Simulation summary

We ran DFT (PBE) on Al(Ge) in WMoGeSi3 (Amm2, #38) (substituted fraction x = 1/6) and found that its length of lattice vector a is 4.595 Å, its b-axis length is 4.593 Å, its c lattice constant is 7.985 Å, its doped-site bond distance d_avg, averaged over the 10 nearest neighbours is 2.656 Å and its atomic volume change ΔΩ/Ω_0 is -0.089 %. When the (101) surface of Hf4NiP (P4/mcc) (6.0 Å film) is calculated with PET-OMat-S (machine-learned potential), the E_surf is 1.70 J/m^2. When a sheet of In5GaSe6 (Cm, #8) (2 ML) is calculated with PBE+D3(BJ), the calculated E_g (direct) is 1.163 eV. We ran HSE06@PBE on a (0 1 0)-oriented Mg3ZnCd2Te6 surface (Cm, #8) (6.8 Å thick) and found that its calculated energy band gap is 2.61 eV. When Au3AsS3 (R3c, #161) is calculated with DFT (PBEsol) (remark: doubtful), the effective mass of electrons is 0.30 mₑ. When Lu2SO2 (Ima2, #46) is calculated with rVV10, the effective mass of electrons is 0.43 mₑ. When CoNiSi2 (Pmc21, #26) is calculated with DFT (PBE), the density of states within about 0.2 eV of the Fermi energy is 0.330 states/eV per atom. We ran DFT-LDA on Ti(Sc) in MgCu2-type ScNi2 (substituted fraction x = 1/8) and found that its density of states within about 0.4 eV of the Fermi energy is 0.913 states/eV per atom.